Simulation summary

Compound; Symmetry; Functional; Calculated electronic band gap [eV]
rhombohedral Cs4 Ge6 Mg7 Sb10; R3c, No. 161; HSE06; 0.78
orthorhombic Cs₂HgCl₄ (cesium tetrachloromercurate); P2₁2₁2, No. 18; r2SCAN+rVV10; 3.32